Calculated properties

Within DFT (PBEsol), Sn6GeSi9 (R3m) (-0.5% uniaxial strain along [11-20]) is found to have a V/N of 26.0 Å³/atom.